First-principles data

Compound & Space group & Case & experiment & Functional & Result \\
\hline
Er2AsCl2 & P-3m1 & - & - & r²SCAN+rVV10 & ρ_calc 6.48 g/cm3; energy relative to competing phases -17 meV atom⁻¹; N(E_F) 0.23 per eV per atom \\
SnZr9O20 & #12 & - & - & DFT-r2SCAN & ρ_calc 5.45 g/cm3; energy relative to competing phases 63 meV atom⁻¹; cohesive energy (E_coh) 7.20 eV/atom \\
CdCu7Sr8F32 & #71 & - & - & r²SCAN+U & ρ_calc 4.51 g/cm3; energy relative to competing phases 12 meV atom⁻¹ \\
Al3Fe2 & #139 & - & - & DFT-PBEsol & ρ_calc 5.29 g/cm3; energy relative to competing phases 5 meV atom⁻¹; N(E_F) 0.84 per eV per atom \\
GeSi7O16 & P3121 & - & - & DFT-r2SCAN & ρ_calc 2.86 g/cm3; energy relative to competing phases 13 meV atom⁻¹; cohesive energy (E_coh) 6.28 eV/atom \\
Co3W & #187 & - & - & DFT-r2SCAN & ρ_calc 12.21 g/cm3; energy relative to competing phases 305 meV atom⁻¹; cohesive energy (E_coh) 5.23 eV/atom; N(E_F) 0.93 per eV per atom \\
Sn15HfO32 & #69 & - & - & B3LYP & ρ_calc 6.90 g/cm3; energy relative to competing phases 6 meV atom⁻¹ \\
FeLaB & #129 & - & - & DFT-r2SCAN & ρ_calc 6.13 g/cm3; energy relative to competing phases 35 meV atom⁻¹; cohesive energy (E_coh) 5.15 eV/atom; N(E_F) 0.33 per eV per atom \\
V36C23P & #25 & without spin polarization & - & DFT-r2SCAN & ρ_calc 6.03 g/cm3; cohesive energy (E_coh) 6.38 eV/atom; N(E_F) 0.449 per eV per atom \\
Ta2Si & #62 & - & Ta2Si (tetragonal, I4/mcm): density = 13.54 g/cm³ (theoretical density) & DFT-r2SCAN & ρ_calc 13.30 g/cm3; cohesive energy (E_coh) 7.44 eV/atom; N(E_F) 0.309 per eV per atom \\
PdNi3Ge4 & #11 & - & - & DFT-r2SCAN & ρ_calc 8.48 g/cm3; energy relative to competing phases 17 meV atom⁻¹; cohesive energy (E_coh) 4.48 eV/atom; N(E_F) 0.31 per eV per atom \\
Hf23AlN12 & #25 & - & - & DFT-PBEsol & ρ_calc 13.25 g/cm3; energy relative to competing phases 83 meV atom⁻¹; N(E_F) 0.44 per eV per atom \\
NiTiP & #62 & - & - & DFT-r2SCAN & ρ_calc 6.19 g/cm3; energy relative to competing phases -111 meV atom⁻¹; cohesive energy (E_coh) 5.36 eV/atom; N(E_F) 0.63 per eV per atom \\
V2Co2SrO8 & #110 & - & - & r²SCAN+U & ρ_calc 4.55 g/cm3; energy relative to competing phases -11 meV atom⁻¹ \\
AlGaCu2S4 & #82 & - & - & DFT-r2SCAN & ρ_calc 3.96 g/cm3; energy relative to competing phases 1 meV atom⁻¹; cohesive energy (E_coh) 4.09 eV/atom \\
Sr3Al2P4 & C2/c & - & - & r²SCAN+rVV10 & ρ_calc 3.30 g/cm3; energy relative to competing phases -50 meV atom⁻¹; cohesive energy (E_coh) 4.26 eV/atom \\